PdGeSe$_4$ (space group P2/m), free-standing 2D crystal, 2-layer-thick film by r2SCAN+D3(BJ) -> cleavage energy E$_{cl}$ 0.4 J/m²